| compound | symmetry | case | expt. | method | formation energy from the elements [eV atom⁻¹] |
|---|---|---|---|---|---|
| tetragonal strontium carbide | I4/mmm, tetragonal | on the r2SCAN structure | formation enthalpy = -84.5 kJ/mol (tetragonal, 298 K) | RPA | -0.24 |
| spinel tin nitride | - | - | - | DFT (LDA) | -0.08 |